Calculated properties

1. monoclinic MgZnSi2O6 (space group C2/c): MACE-MPA-0 (machine-learned potential) (remark: doubtful: the cell and its end members may not have kept one structure) MgSiO3–ZnSiO3 mixing energy (C2/c endmembers as reference) -7.561 meV per atom